formula & case & theory & remark & e²qQ/h of ²⁷Al [MHz] & site spin magnetisation (Voronoi-cell integration) [electrons] \\
\hline
w-AlN & (V$_\text{N}$ + Ge$_\text{Al}$) complex, charge -1, spin 1/2, about Cs symmetry, nucleus: Al with 3 N at 1.92 to 1.96 Å, 2.77 Å from the atom with the most spin, mean of 2 alike & DD-PBE0 on HSE06 geometries & this charge is never the stable one & 5.74 & 0.177 \\